Within r²SCAN, trivalent Si center back-bonded to two Si atoms and one O atom near the Si(001)/HfSiO₄ interface (0.7 Å into the Si from interface 1, the upper (001) face of Si against HfSiO4, total charge 0, reaction: Si-H + HF → Si-F + H2) (remark: one path at one site in one model; not checked against measurements) is found to have an initial-state energy relative to the isolated neutral passivated site and gas-phase HF of -0.01 eV, a transition-state energy relative to the isolated neutral passivated site and gas-phase HF of 0.47 eV, an energy of the final state with respect to the neutral passivated site alone and a free HF molecule of -1.01 eV and an asymptotic reaction energy (separated reactants to separated products) of -1.27 eV.